Q: What does r2SCAN meta-GGA give for orthorhombic Ti4N3 (titanium nitride) (#65)?
A: The formation energy is -1.8 eV per atom.

Task: estimate the r²SCAN+rVV10 result for BaCuGa3 (Cmcm).
Answer: formation energy -0.4 eV per atom

Task: estimate the r2SCAN meta-GGA result for cubic palladium monosilicide (PdSi) (#198).
Answer: formation energy -0.3 eV per atom
In the lab, PdSi (Pnma) shows a formation enthalpy of -57.7 kJ/mol (298 K).

Q: What does r2SCAN meta-GGA give for monoclinic Ti4BN2 (#12)?
A: The formation energy is -1.4 eV per atom.

Task: estimate the HSE06+D3 result for BeTe (F-43m).
Answer: formation energy -0.5 eV per atom

Task: estimate the r²SCAN+rVV10 result for orthorhombic ordered CuTe0.25S0.75 (#31).
Answer: formation energy -0.2 eV per atom

Q: What does r2SCAN meta-GGA give for tetragonal V-Fe-Zn compound V4Fe5Zn (#123)?
A: The formation energy is 0.0 eV per atom.

Task: estimate the r2SCAN meta-GGA result for triclinic Ag16Cd7TcSi8O32 (#1).
Answer: formation energy -1.5 eV per atom

Task: estimate the HSE06 hybrid DFT result for monoclinic ordered Mg0.8Zn0.2Se (#4).
Answer: formation energy -1.3 eV per atom

Q: What does r²SCAN+rVV10 give for hexagonal sodium ditelluride (Na2Te2) (#194)?
A: The formation energy is -0.8 eV per atom.
In the lab, NaTe (phase not stated) shows a formation enthalpy of -173.3 kJ/mol, or -0.8981 eV/atom.

Task: estimate the revTPSS result for CrP2 (C2/m).
Answer: formation energy -0.5 eV per atom

Task: estimate the r2SCAN meta-GGA result for orthorhombic Y-Pd-Ag compound YPdAg (#51).
Answer: formation energy -0.6 eV per atom

Q: What does r2SCAN meta-GGA give for Ga2Si2O7 (C2/c)?
A: The formation energy is -2.6 eV per atom.

Task: estimate the r2SCAN meta-GGA result for Ti3Nb3Sn2 (R32).
Answer: formation energy -0.3 eV per atom

Q: What does r2SCAN meta-GGA give for AuCu3-type LaPd3 (spin polarization neglected)?
A: The formation energy is -0.8 eV per atom.

Q: What does r²SCAN+rVV10 give for monoclinic Ba2InSe4 (barium indium selenide) (#14)?
A: The formation energy is -1.7 eV per atom.

Q: What does r²SCAN+rVV10 give for tetragonal ordered Mg0.25Cd0.75Se (#121)?
A: The formation energy is -0.9 eV per atom.

Task: estimate the r2SCAN meta-GGA result for orthorhombic Tm-Pt compound Tm2Pt (#62).
Answer: formation energy -1.1 eV per atom

Q: What does r²SCAN+rVV10 give for BiCu2O4 (I41/a)?
A: The formation energy is -1.0 eV per atom.

Q: What does HSE06 hybrid DFT give for orthorhombic CdSn2O5 (cadmium tin oxide) (#63)?
A: The formation energy is -1.5 eV per atom.

Task: estimate the r2SCAN meta-GGA result for rhombohedral NiGe64 (nickel germanide) (#166).
Answer: formation energy 0.0 eV per atom

Q: What does r²SCAN+U give for orthorhombic Pt2CrTaO8 (platinum chromium tantalum oxide) (#71)?
A: The formation energy is -1.8 eV per atom.

Q: What does r2SCAN meta-GGA give for hexagonal Ba-In-Sn compound BaInSn (#194)?
A: The formation energy is -0.7 eV per atom.

Q: What does r2SCAN meta-GGA give for triclinic RuNb8Mo3O32 (ruthenium niobium molybdenum oxide) (#1)?
A: The formation energy is -2.5 eV per atom.